DFT results

[scalar-relativistic r2SCAN] an isolated pair of neutral Cl and I atoms, lowest electronic state found: ΔE from the lowest to the next-lowest electronic configuration found at R = 0.25 Å = 0.94 eV, ΔE from the lowest to the next-lowest electronic configuration found at R = 0.3 Å = 0.61 eV, ΔE from the lowest to the next-lowest electronic configuration found at R = 0.35 Å = 0.20 eV, ΔE from the lowest to the next-lowest electronic configuration found at R = 0.5 Å = 0.72 eV, ΔE from the lowest to the next-lowest electronic configuration found at R = 0.6 Å = 0.20 eV, ΔE from the lowest to the next-lowest electronic configuration found at R = 0.9 Å = 0.15 eV
[LAK on r2SCAN geometries] amorphous In-Ga-Zn oxide (In:Ga:Zn = 4:1:1), In atom (bonded to 5 O at 2.05 to 2.26 Å), defect-free, quenched sample 2 (remark: such values missed their lab check, which had only other elements; a learned potential made the glass): ¹¹⁵In NQCC (C_Q) = -355 MHz